Computed values

Crystal; Space group; Functional; Result
Mn₂CuAl; #99; DFT (r2SCAN); "mean Bader basin volume (Mn) 13.6 Å³; mean Bader basin volume (Cu) 15.9 Å³; mean Bader basin volume (Al) 10.7 Å³"
KCdPdF₆; #74; DFT (r2SCAN); "mean Bader basin volume (K) 20.8 Å³; mean Bader basin volume (Cd) 14.4 Å³; mean Bader basin volume (Pd) 12.7 Å³; mean Bader basin volume (F) 14.8 Å³"
Zr₂CuSi₄; #63; DFT (r2SCAN); "mean Bader basin volume (Zr) 13.7 Å³; mean Bader basin volume (Cu) 12.4 Å³; mean Bader basin volume (Si) 18.0 Å³"
SrPuO2Br; P21/m; r2SCAN+U; "mean Bader basin volume (Sr) 18.8 Å³; mean Bader basin volume (Pu) 21.9 Å³; mean Bader basin volume (O) 16.0 Å³; mean Bader basin volume (Br) 42.5 Å³"